{"formula": "ScHf₂Ir₄Zn", "sg": "#166", "xc": "DFT (r2SCAN)", "ρ_calc [g/cm³]": 15.8}
{"formula": "Ba₅SiO₄Cl₆", "sg": "#15", "xc": "DFT (r2SCAN)", "energy separation between the two highest valence bands [eV]": 0.00}
{"formula": "Ba5PdSe4", "sg": "I4/mmm", "xc": "r2SCAN+rVV10", "average QTAIM charge of Ba [e]": 1.40, "average QTAIM charge of Pd [e]": -1.26, "average QTAIM charge of Se [e]": -1.43}
{"formula": "EuAuCd", "sg": "Pnma", "xc": "DFT (r2SCAN)", "optical absorption per unit volume of a small spherical particle in water between 400 and 700 nm [μm²/μm³]": 25, "optical absorption per unit volume of a small spherical particle in water between 700 and 1350 nm [μm²/μm³]": 5.2}